## SiGe(11-20) (P-6m2), slab thickness 11.7 Å, H-passivated
PET-MAD-S 1.6 (machine-learned potential) results
surface energy γ relative to the bulk crystal and gas-phase H2: 0.337 J/m^2

## c-Si(111), slab thickness 15.7 Å, H-passivated
rSCAN results
remark: doubtful: it includes the strain energy of another functional's geometry
surface energy γ relative to the bulk crystal and gas-phase H2: 0.100 J/m^2

## 4H-SiC(10-10) (P63mc), slab thickness 8.0 Å, H-passivated
BLYP results
remark: doubtful: it includes the strain energy of another functional's geometry
surface energy γ relative to the bulk crystal and gas-phase H2: -0.226 J/m^2

## diamond-cubic Ge (Fd-3m), (001) surface, 17.3 Å film, hydrogen-capped
DFT (PBE) results
surface energy γ relative to the bulk crystal and gas-phase H2: 0.632 J/m^2

## C (Fd-3m), (111) surface, 8.2 Å film, hydrogen-capped
r²SCAN+D4 results
remark: doubtful: it includes the strain energy of another functional's geometry
surface energy γ relative to the bulk crystal and gas-phase H2: -0.796 J/m^2